First-principles data

Cl7Nb3Se5 in P21/m was studied in r²SCAN+rVV10, where its electrons per atom (filled shells, Nb 4d) equals 3.8, its electrons per atom (filled shells, Se 4p) equals 4.0, its band centre from the valence band top (filled shells, Se 4p) equals -3.18 eV, its electrons per atom (filled shells, Cl 3p) equals 5.4 and its band centre from the valence band top (filled shells, Cl 3p) equals -3.73 eV. Cl6Cs2Ni in Fm-3m was studied in r²SCAN+U+rVV10, where its electrons per atom (filled shells, Cs 5p) equals 6.0, its band centre from the valence band top (filled shells, Cs 5p) equals -5.68 eV, its electrons per atom (filled shells, Ni 3d) equals 8.3, its band centre from the valence band top (filled shells, Ni 3d) equals -3.53 eV, its electrons per atom (filled shells, Cl 3p) equals 5.5 and its band centre from the valence band top (filled shells, Cl 3p) equals -1.47 eV. Within DFT (r2SCAN), IrRh2Sn3Y3 in P-62m is found to have an electrons per atom (filled shells, Y 4d) of 2.0, a band centre from the Fermi level (filled shells, Y 4d) of -2.38 eV, an electrons per atom (filled shells, Rh 4d) of 8.5, a band centre from the Fermi level (filled shells, Rh 4d) of -2.24 eV, an electrons per atom (filled shells, Ir 5d) of 8.1 and a band centre from the Fermi level (filled shells, Ir 5d) of -2.68 eV. Fe2MoNi in I-4m2 was studied in DFT (r2SCAN), where its electrons per atom (filled shells, Mo 4d) equals 5.4, its band centre from the Fermi level (filled shells, Mo 4d) equals -3.26 eV, its electrons per atom (filled shells, Fe 3d) equals 6.7, its band centre from the Fermi level (filled shells, Fe 3d) equals -2.77 eV, its electrons per atom (filled shells, Ni 3d) equals 8.8 and its band centre from the Fermi level (filled shells, Ni 3d) equals -2.43 eV.